* precursor complex in the gas-phase ligand metathesis of SnCl2 with Zn(C2H5)2 giving Sn(C2H5)Cl and Zn(C2H5)Cl, singlet: r2SCAN-D4//ωB97X-D3(BJ) (remark: not checked against measurements) ΔH(298 K) relative to separated reactants -38.8 kJ mol⁻¹
* the reactant complex of the gas-phase ligand exchange InCl3 + Al(C2H5)3 → In(C2H5)Cl2 + Al(C2H5)2Cl, singlet: PBE0-D3(BJ)//ωB97X-D3(BJ) (remark: not checked against measurements) ΔH(298 K) relative to separated reactants -59.6 kJ mol⁻¹